Q: What does ωB97M-V//r²SCAN+rVV10 give for EtSH adsorbed on Ge(111), with one H on each top Ge atom (molecularly adsorbed at 0.80 per nm²) (remark: not checked against measurements)?
A: The adsorbate binding energy Eb (more negative = stronger binding) is -0.32 eV.

Task: estimate the r²SCAN+rVV10//rev-vdW-DF2 result for NH3 adsorbate on Ru(10-15) predosed with 1.2 dmbd per square nanometre (1.69 nm² cell, dmbd: 2,3-dimethylbutadiene) (remark: the same calculation in rev-vdW-DF2 missed its lab check on clean surfaces).
Answer: adsorption energy ΔE_ads (exothermic negative) -1.33 eV

Q: What does RPBE-D3//r²SCAN+rVV10 give for HNMe2 adsorbed on GaN(10-10), with one F on each top Ga and one H on each top N (molecularly adsorbed at 1.01 per nm²) (remark: not checked against measurements)?
A: The adsorbate binding energy Eb (more negative = stronger binding) is -0.88 eV.

Task: estimate the r²SCAN+rVV10//rev-vdW-DF2 result for the CH3NCH2 adsorbate on the silicon-terminated (110) face of Mo3Si already covered by 17.7 additional silicon atoms per square nanometer (in-plane cell area 1.35 nm²) (remark: the same calculation in rev-vdW-DF2 missed its lab check on clean surfaces; the search may have missed a lower arrangement of the layer).
Answer: adsorption energy ΔE_ads (exothermic negative) -2.39 eV and ΔΔE_ads vs. clean surface (positive = weaker binding) -0.65 eV

Q: What does r²SCAN+rVV10 give for Hf(NMe2)4 adsorbed on bare tetragonal W2N(001), of the β-Mo2N type (molecularly adsorbed at 0.68 per nm²) (remark: this method missed its lab check; the surface is metastable, as it has a lower form)?
A: The adsorbate binding energy Eb (more negative = stronger binding) is -4.88 eV.

Task: estimate the optB88-vdW//rev-vdW-DF2 result for N2H4 on Ir(211) in the presence of preadsorbed acac (1.6 ligands/nm²) (1.82 nm² cell, acac: acetylacetonate) (remark: the same calculation in rev-vdW-DF2 missed its lab check on clean surfaces; the layer rearranges into a higher form than its reference, and a lower one may exist; the layer has a lower arrangement that the search missed; the search may have missed a lower arrangement of the layer).
Answer: adsorption energy ΔE_ads (exothermic negative) -2.13 eV

Q: What does r²SCAN+rVV10//rev-vdW-DF2 give for Al(C2H5)3 adsorbed on Al/Sc-terminated Al3Sc(111) precovered with 3.4 N(CH3)2 per nm² (1.16 nm² cell) (remark: the same calculation in rev-vdW-DF2 missed its lab check on clean surfaces)?
A: The adsorption energy ΔE_ads (exothermic negative) is -0.61 eV.

Q: What does HSE06-D3//r²SCAN+rVV10 give for SiHMe3 adsorbed on hydroxylated bixbyite Y2O3(111), with 3.1 bridging OH per nm² (molecularly adsorbed at 0.52 per nm²) (remark: not checked against measurements; at best metastable, as a reacted form is lower in r2SCAN+rVV10)?
A: The adsorbate binding energy Eb (more negative = stronger binding) is -0.86 eV.

Task: estimate the optB88-vdW//rev-vdW-DF2 result for Rh(Me-amd)(CO)2 adsorbed on Rh(111) precovered with 10.2 H per nm² (1.57 nm² cell, Me-amd: N,N'-dimethylacetamidinate) (remark: the same calculation in rev-vdW-DF2 missed its lab check on clean surfaces; a ligand is bound by another atom than usual).
Answer: adsorption energy ΔE_ads (exothermic negative) -3.22 eV and ΔΔE_ads vs. clean surface (positive = weaker binding) 0.29 eV

Task: estimate the RPBE//rev-vdW-DF2 result for Si2Cl6 adsorbed on an IrSi(011) slab (axes b < a < c), Si-terminated and precovered with 7.6 Si per nm² (in-plane cell area 1.57 nm²) (remark: the same calculation in rev-vdW-DF2 missed its lab check on clean surfaces).
Answer: adsorption energy ΔE_ads (exothermic negative) 0.50 eV and ΔΔE_ads vs. clean surface (positive = weaker binding) 0.09 eV

Q: What does rev-vdW-DF2 give for (CH3)3SiH on the clean Cu(100) surface (molecularly adsorbed at 0.99 per nm²) (remark: the same calculation in r2SCAN+rVV10 missed its lab check)?
A: The adsorbate binding energy Eb (more negative = stronger binding) is -0.59 eV.

Q: What does ωB97M-V//r²SCAN+rVV10 give for GaMe3 adsorbed on α-cristobalite SiO2(101) with 4.9 Cl per nm² (molecularly adsorbed at 0.61 per nm²) (remark: not checked against measurements; at best metastable, as a reacted form is lower in r2SCAN+rVV10)?
A: The adsorbate binding energy Eb (more negative = stronger binding) is -0.43 eV.

Q: What does rev-vdW-DF2//r²SCAN+rVV10 give for MgCp2 adsorbed on aminated monoclinic HfO2(001), with 3.8 bridging NH2 and 3.8 bridging OH per nm² (coverage 0.95 per nm², intact) (remark: not checked against measurements; partly dissociated, with a bond stretched by over 18%; the surface is metastable, as it has a lower form)?
A: The adsorbate binding energy Eb (more negative = stronger binding) is -0.75 eV.

Task: estimate the RPBE//rev-vdW-DF2 result for CHCNH2 on Al/Cu-terminated η2-CuAl(001) (axis setting b < c < a) (remark: the same calculation in rev-vdW-DF2 missed its lab check).
Answer: adsorption energy ΔE_ads (exothermic negative) -1.97 eV and energy of formation from CH4(g), NH3(g) and H2(g) 3.29 eV

Task: estimate the r²SCAN+rVV10//rev-vdW-DF2 result for N(CH3)2-precovered (3.6 nm⁻²), Al-terminated Al3Ta(110) with adsorbed Al(CH3)2Cl (in-plane cell area 1.4 nm²) (remark: the same calculation in rev-vdW-DF2 missed its lab check on clean surfaces).
Answer: adsorption energy ΔE_ads (exothermic negative) -0.96 eV and ΔΔE_ads vs. clean surface (positive = weaker binding) 0.74 eV

Q: What does r²SCAN+rVV10 give for SiMe3(NHSiMe3) adsorbed on Si(100)-(2×1), with one F on each dimer atom (molecularly adsorbed at 0.85 per nm²) (remark: not checked against measurements)?
A: The adsorbate binding energy Eb (more negative = stronger binding) is -0.48 eV.

Q: What does optB88-vdW//rev-vdW-DF2 give for MoF5(ads) on Zn-precovered Mo(110) with an Zn areal density of 14.3 × 10^14 cm⁻² (in-plane cell area 1.12 nm²) (remark: the same calculation in rev-vdW-DF2 missed its lab check on clean surfaces)?
A: The adsorption energy ΔE_ads (exothermic negative) is -1.41 eV.